Simulation summary

DFT-HSE06 gives CaPtGe [P21/c] a calculated Eg of 0.00 eV.
rVV10 predicts that Te incorporated on the I sublattice (TeI) (3-fold site) in platinum lead bismuth iodide PtPbBi6I12 [#148] (on 1 of 24 sublattice sites) has a substitution energy of 1.12 eV.